Simulation summary

orthorhombic Sc-Fe-Zn compound Sc8Fe2Zn in Imm2, no. 44 | r²SCAN | formation enthalpy -0.05 eV atom⁻¹
monoclinic C9H18N2O3S in P21, no. 4 | r2SCAN+rVV10 | formation enthalpy -0.31 eV atom⁻¹
monoclinic barium copper antimonide (BaCu3Sb2) in C2/m, no. 12 | r²SCAN | formation enthalpy -0.41 eV atom⁻¹
orthorhombic Sc-In-Ga compound Sc6InGa2 in Immm, no. 71 | r²SCAN | formation enthalpy -0.50 eV atom⁻¹